Calculated properties

AsNiSe (P2_13); r2SCAN; formation energy -0.3 eV per atom
P2O5 (diphosphorus pentoxide) (Fdd2); r2SCAN; shear modulus 25 GPa; Young's modulus 64 GPa; vs measured: P2O5 (amorphous): shear modulus 12.1 GPa, Young's modulus 31.1 GPa
Ba3MgNb2O9 (P-3m1); r²SCAN+rVV10; density 6.25 g/cm³; energy above competing phases -67 meV/atom; cohesive energy 6.47 eV/atom; vs measured: density 6.211 g/cm³ (perovskite, theoretical density from lattice constants)
Hf2O9Sr2Y2 (P-3c1); PBEsol, at the ground state's structure; estimated depth of Ce³⁺'s 5d level below the conduction band 0.72 eV
AcVO3 (Pm-3m); r²SCAN+rVV10; volume 12 Å³ per atom
HPt10Sr2 (Cmm2); r2SCAN; density 15.45 g/cm³; energy above competing phases 21 meV/atom; cohesive energy 5.37 eV/atom; states at Fermi level 0.64 per eV per atom
AlCuHg2Te4 (Pmn2_1); HSE06; computed band gap 0.9 eV
Ta2VS6 (Cm); HSE06; computed band gap 1.1 eV
AgCd2GaS4 (I-42m); HSE06; formation energy -0.7 eV per atom
CuGaGeTe4 (I-4), (211) surface; r2SCAN (remark: may be polar); surface energy 0.4 J/m²
Al2O5Sn (Cmcm), (100) surface plane; r2SCAN; surface energy 1.2 J/m²
Hf5Sc5Si6 (Amm2); r²SCAN+rVV10; volume 19 Å³ per atom